1. Li2AuSn2 (I41/amd): DFT-r2SCAN volume per atom 21.4 Å³ per atom
2. Ni₃In₂Se (P6̄m2, No. 187): r²SCAN+rVV10 calculated E_gap 0.00 eV
3. CuZn₂Au₃Si₂Te₈ (P4̄, No. 81): derived from AMSET without the carriers' screening of phonons (r²SCAN's bands fitted to HSE06's, with spin-orbit coupling), and from the phonons' Boltzmann equation (r²SCAN) ZT_max (p-type, T = 600 K, κ_ph scaled from 300 K) 1.79
4. rock-salt titanium carbide (Fm3̄m, No. 225), (100) surface plane: DFT-r2SCAN E_vac − E_F 4.60 eV [measured: work function = 3.8 eV ((100) face)]
5. NbBO₄ (I4₁/amd, No. 141): DFT-r2SCAN ΔH_f -2.80 eV/atom
6. Be₄SiO₃N₂ (I4̄m2, No. 119): DFT-HSE06 calculated smallest valence-to-conduction band separation at the same k-point 6.05 eV, density ρ 3.14 g cm⁻³, energy relative to the most stable decomposition products 34 meV per atom
7. Fe₉Ga₂Ge₃Te₈ (P3m1, No. 156): DFT-r2SCAN (remark: the magnetic order is undecided) maximum atomic magnetic moment μ_max 3.34 Bohr magnetons, net magnetization 0.35 T, absolute value of the spin polarization at E_F 0.00 %, energy change from FM to the most stable non-FM ordering 0.0 meV per magnetic atom
8. GeO₂ (germanium dioxide) (Pbca, No. 61): an optimally tuned hybrid (PBE-based) tuned short-range Fock exchange fraction α 27.4 %, second central moment of the Wannier function used in the tuning procedure 0.81 Å²